LAK on r2SCAN geometries predicts that an In atom (bonded to 5 O; 3.99 Å from the defect) at interstitial H (charge -1; as H on metal; nearest metals In at 1.8 Å, Zn at 2.0 Å, Zn at 2.5 Å, Ga at 3.2 Å and Zn at 3.2 Å) in non-crystalline InGaZnO4 formed by cooling at 270 kelvin per picosecond (remark: such values missed their lab check, which had only other elements; a learned potential made the glass; usually not the lowest form at this charge; includes a lasting rearrangement of the glass) has a quadrupole coupling C_Q of ¹¹⁵In of -124 MHz.

LAK on r2SCAN geometries gives an In atom (bonded to 6 O; 3.92 Å from the defect) at interstitial H (charge +1; as a hydroxyl; nearest metals In at 2.6 Å, In at 2.7 Å, Zn at 2.9 Å, In at 3.2 Å and In at 3.3 Å) in amorphous In-Ga-Zn-O (In:Ga:Zn = 4:2:3) (remark: such values missed their lab check, which had only other elements; a learned potential made the glass) a quadrupole coupling C_Q of ¹¹⁵In of -161 MHz.

HSE06 on r2SCAN geometries gives an In atom (bonded to 5 O; 3.85 Å from the defect) at an O vacancy holding one H (charge -1; as H on metal; the missing O was bonded to 4 In; nearest metals Ga at 1.6 Å, In at 2.2 Å, In at 2.3 Å, In at 2.6 Å and In at 3.7 Å) in amorphous In-Ga-O with In:Ga = 3:1 (remark: such values missed their lab check, which had only other elements; a learned potential made the glass; it may ionize in a larger cell; metals trap two of the electrons, and in HSE06 such forms are almost never as stable as charge +1; the sign means little, as η is near 1) a quadrupole coupling C_Q of ¹¹⁵In of -245 MHz.

LAK on r2SCAN geometries gives an In atom (bonded to 6 O; 2.65 Å from the defect) at interstitial H (charge +1; as a hydroxyl; nearest metals Zn at 2.4 Å, In at 2.6 Å, In at 2.7 Å, Zn at 2.8 Å and Ga at 2.9 Å) in amorphous In-Ga-Zn-O (In:Ga:Zn = 2:2:1) (remark: such values missed their lab check, which had only other elements; a learned potential made the glass) a quadrupole coupling C_Q of ¹¹⁵In of -243 MHz.

LAK on r2SCAN geometries gives an In atom (bonded to 5 O; to 6 O without the defect; 2.65 Å from the defect) at an O vacancy holding one H (charge +1; as H on metal; the missing O was bonded to 3 In; nearest metals In at 2.3 Å, In at 2.7 Å, In at 2.8 Å, In at 2.8 Å and In at 3.6 Å) in amorphous In2O3 (remark: such values missed their lab check, which had only other elements; a learned potential made the glass) a quadrupole coupling C_Q of ¹¹⁵In of 295 MHz.

LAK on r2SCAN geometries predicts that an In atom (neighbours O at 2.06, 2.12, 2.17, 2.20 and 2.25 Å; nearest metal Zn at 3.04 Å; 2.66 Å from the defect) at interstitial H (charge +1; as a hydroxyl; nearest metals Zn at 2.4 Å, In at 2.7 Å, In at 2.7 Å, In at 2.7 Å and Ga at 3.4 Å) in amorphous In-Ga-Zn-O (In:Ga:Zn = 3:1:2) (remark: such values missed their lab check, which had only other elements; a learned potential made the glass) has a quadrupole coupling C_Q of ¹¹⁵In of -297 MHz and a field-gradient asymmetry η of 0.73.

HSE06 on r2SCAN geometries gives an In atom (bonded to 5 O; to 6 O without the defect; 2.55 Å from the defect) at an O vacancy (charge 0; the missing O was bonded to 3 In and 1 Zn; nearest metals Zn at 1.7 Å, In at 2.1 Å, In at 2.1 Å, In at 2.6 Å and In at 3.5 Å) in amorphous In-Ga-Zn-O (In:Ga:Zn = 2:1:1) (remark: such values missed their lab check, which had only other elements; a learned potential made the glass) a quadrupole coupling C_Q of ¹¹⁵In of 277 MHz.